Calculated properties

crystal; symmetry; method; remark; ω_max(Γ) [cm^-1]
PtCo5Al2; R-3m; EAM (force field); without LO-TO splitting; 337